Calculated properties

- wurtzite gallium(III) nitride (space group P63mc), Mn_Ga-Li_Ga complex, charge +1, spin 1/2, about Cs symmetry, nucleus: Ga with 4 N at 1.92 to 2.00 Å, 3.17 Å from the atom with the most spin, mean of 2 alike: r²SCAN on HSE06 geometries (remark: the ground state is unsure; may not be the lowest state of this charge; may be spin-contaminated) ⁶⁹Ga quadrupole coupling constant 23.4 MHz, atomic spin population (Voronoi partitioning) 0.012 electrons